With GGA-PBEsol, we obtain for a neutral Pd antisite on the As site in Pd5CdAs (space group P4/mmm) (vs. pure elements, 28 atoms/cell) a defect formation energy of 3.60 eV.